Calculations on ⅔ As + ⅓ P on Ge(111) at +0.7% strain with HSE06 hybrid DFT yield an IP of 5.24 eV and an electron affinity of 4.69 eV.